1. H_i in a-In-Ga-Zn-O (In:Ga:Zn = 1:1:4), averaged over sites: DD-PBE0 + transition-state theory with r2SCAN prefactors (remark: a learned potential made the glass; not checked against measurements; in r2SCAN it would probably ionise first at some sites) log10 of the lowest-barrier hop's rate per second (charge -1, H moves among the metals, at 100 °C) 3.3, log10 of the lowest-barrier hop's rate per second (charge -1, H moves among the metals, at 250 °C) 6.1, log10 of the lowest-barrier hop's rate per second (charge -1, H moves among the metals, at 400 °C) 7.6
2. hydrolysis in aqueous acid (H3O⁺) of the phosphorus–oxygen bond of PO(OH)2-OSi(OH)3 (a cluster representing phosphorus-doped silica glass), microsolvated by 3 extra waters, 1 mol/L etchant, associative route: r2SCAN-D4/SMD//B3LYP-D4 (remark: this method missed its lab check; probably too high, as the hydronium must stay beside the bond) Gibbs energy barrier at 25 °C (largest rise from the reactants or any minimum reached first) 111.5 kJ/mol, log10 of the Eyring rate per bond in s⁻¹ (25 °C, 1 mol/L of etchant) -6.7